DFT-r2SCAN run on rhombohedral CdGa₄Sb₄Se (space group R3m) finished: energy of formation = -0.33 eV per atom
TASK run on TiV2MoO6 (space group R3) (remark: doubtful) finished: calculated band gap = 0.00 eV